ZrGe2 (Cmcm) | phonons alone in PBEsol, at 300 K | electron mean free path at 300 K 10.4 nm
Sc$_{5}$P$_{4}$Se (I4/m, tetragonal) | phonons alone in PBEsol, at 300 K | electron mean free path at 300 K 17.9 nm
CaNiIn2 (Cmcm) | phonons alone in r2SCAN, at 300 K | electron mean free path at 300 K 10.5 nm | phonon-limited electrical resistivity at 300 K (r2SCAN, including any spin-orbit correction) 14.85 uOhm cm
SrHgAl (Imm2, orthorhombic) | the Boltzmann equation for a metal (on r2SCAN's electron-phonon coupling, with PBEsol's spin-orbit correction) | electron mean free path at 300 K 8.0 nm | electron-phonon resistivity ρ$_{e}$-ph at T = 300 K 33.79 uOhm cm | electrical resistivity of a square nanowire 8 nm wide at 300 K (r2SCAN, with any SOC correction) 54.4 uOhm cm | r2SCAN Drude scattering time τ of electrons at 300 K, including any SOC correction 12.5 fs | resistivity anisotropy ρ$_{max}$/ρ$_{min}$ (r2SCAN, with any spin-orbit correction) 1.28 | minimum over directions of the phonon-limited resistivity ρ at 300 K (r2SCAN, with SOC correction if any) 28.92 uOhm cm
SrCa$_{2}$Zn$_{2}$ (Cmmm, orthorhombic) | phonons alone in PBEsol, at 300 K | electron mean free path at 300 K 7.2 nm
Pd5Cd2In (I4/mmm) | phonons alone in PBEsol, at 300 K | electron mean free path at 300 K 21.0 nm
CaAu$_{2}$Si$_{2}$ (I4/mmm, tetragonal) | phonons alone in r2SCAN, at 300 K | electron mean free path at 300 K 11.6 nm
CaZnSi (P6$_{3}$/mmc, hexagonal) | phonons alone in PBEsol, at 300 K | electron mean free path at 300 K 14.7 nm